1. RhMn$_3$Te$_8$, neutral point defect $\mathrm{V_{Mn}}$ in a sheet, 36-atom cell, from the pure elements: PBEsol (remark: doubtful) energy of formation 1.61 eV
2. Heusler Co2MnGa [Fm-3m], Ru substituting for Ga, 1 in 8: N12 DOS near E$_F$ (about ±0.4 eV) 0.668 states/eV per atom, degree of spin polarisation around E$_F$ 46.54 %, M$_{tot}$ per cell 36.98 μ_B, largest atomic spin magnetic moment 2.750 μ_B
3. Ta$_2$W$_3$TiC$_6$ [P4mm], point defect $\mathrm{Si_{C}}$ (next to 4 Ta and 2 W), 1 in 24: PBEsol DOS near E$_F$ (about ±0.4 eV) 0.384 states/eV per atom
4. PuIn(101) surface [P4/mmm], 10.5 Å film: PBEsol surface formation energy 1.00 J/m^2
5. Pt2Cu5Ge [Pbam], (100) surface, 7.9 Å film: HSE06 computed energy gap 0.00 eV
6. HgZn2S3 [Fdd2]: PBEsol electron effective mass 0.11 m0
7. MgZnTe2 [I-42d], (110) surface, 6.7 Å film: r2SCAN+rVV10 electron affinity χ 3.43 eV
8. europium oxyfluoride (EuOF) [R$\bar{3}$m], (0001)-oriented surface, 6.4 Å film: HSE06 magnetic moment 2.00 μ_B/atom
9. RaCuB$_2$O$_5$ [C2]: HSE06 computed gap between the highest occupied and lowest unoccupied levels 3.859 eV, largest atomic spin magnetic moment 0.756 μ_B
10. post-perovskite magnesium metagermanate, point defect $\mathrm{Hf_{Mg}}$, 1 in 6: SevenNet-0 (machine-learned potential) substitution energy -1.55 eV
11. HgZn$_4$S$_2$Te$_3$ [Cm]: r2SCAN+SOC electron effective mass 0.11 m0
12. Cr$_{23}$C$_6$ [Fm$\bar{3}$m], point defect $\mathrm{Re_{Cr}}$ (12-fold site), 1 in 23: WC (remark: doubtful: it includes the strain energy of another functional's geometry) substitution energy 0.57 eV
13. CdTlN3O6 [R3], Se substituting for O (site 1 of 2), 16.7% Se: HSE06 unit-cell edge length c 9.874 Å, relative variation of the volume per atom 19.56 %
14. epsilon-indium monoselenide, vanadium substituting for Se (site 1 of 2), 1 in 16: LDA (remark: doubtful: the moment doesn't fit the electron count, so bands are partly filled on this k-mesh) M$_{tot}$ per cell 3.534 μ_B, largest atomic spin magnetic moment 2.647 μ_B
15. Ti2Nb [I4/mmm], (001) surface, 4.4 Å film: PBEsol surface formation energy 1.75 J/m^2
16. Y$_4$CuIn(001) surface [P2$_1$/m], 8.4 Å film: r2SCAN vacuum work function 3.72 eV
17. NbW$_2$Mo$_5$ [I4/mmm], neutral point defect $\mathrm{W_{Nb}}$, 32-atom cell, from the pure elements: HSE06 (remark: doubtful: it includes the strain energy of another functional's geometry) energy of formation 0.46 eV
18. V3Cr2Ru [P4/mmm], (110) surface, 8.2 Å film: HSE06 vacuum work function 4.79 eV
19. Zr$_5$P$_2$Se$_4$ [C2/m], neutral point defect $\mathrm{V_{Zr}}$ (site 2 of 3), 33-atom cell, from the pure elements: r2SCAN (remark: doubtful: it includes the strain energy of another functional's geometry) energy of formation 2.20 eV
20. BaInVF$_6$ [P3m1], neutral point defect $\mathrm{Cu_{i}}$, 27-atom cell, from the pure elements: PBEsol energy of formation 2.55 eV
21. TiNb2Ru3 [P-3m1], (10-10) surface, 15.2 Å film: HISS computed energy gap 0.00 eV
22. La$_3$Cu(100) surface [Imm2], 9.0 Å film: BEEF-vdW (remark: doubtful: it includes the strain energy of another functional's geometry) surface formation energy 0.91 J/m^2
23. MnBi$_2$S$_4$ [P$\bar{1}$], point defect $\mathrm{Al_{Mn}}$ (site 2 of 2), 1 in 4: r2SCAN+rVV10 (remark: not the ground state; doubtful: it includes the strain energy of another functional's geometry) substitution energy 0.65 eV
24. LiAg$_2$SbS$_4$ [I$\bar{4}$], neutral point defect $\mathrm{V_{Ag}}$ (site 2 of 2), 32-atom cell, from the pure elements: AM05 (remark: doubtful: it includes the strain energy of another functional's geometry) energy of formation 1.11 eV
25. MnZnCr$_4$S$_8$ [F$\bar{4}$3m], neutral point defect $\mathrm{Zn_{Cr}}$, 28-atom cell, from the pure elements: PBEsol energy of formation 1.03 eV
26. IrNiGe$_2$Si$_2$ [R$\bar{3}$m], neutral point defect $\mathrm{Si_{Ir}}$, 24-atom cell, from the pure elements: r2SCAN energy of formation 2.18 eV
27. LiInW2O8 [C2/c], N substituting for O (site 4 of 4), 1 in 32: PBEsol computed gap between the highest occupied and lowest unoccupied levels 0.704 eV
28. LaAu$_3$ [P6$_3$/mmc]: r2SCAN heat of formation -0.74 eV atom⁻¹
29. Sc$_2$RhGeSi(010) surface [C2/m], 8.0 Å film: r2SCAN vacuum work function 4.12 eV
30. La$_9$AlSn$_2$ [P4/mmm], point defect $\mathrm{As_{Sn}}$, 1 in 4: r2SCAN DOS near E$_F$ (about ±0.4 eV) 1.134 states/eV per atom
31. Fe$_2$Al(001) surface [I4$_1$/amd], 22.3 Å film: GAM vacuum work function 4.37 eV
32. ZrTiN2 [I41/amd], (001) surface, 4.4 Å film: LDA vacuum work function 2.88 eV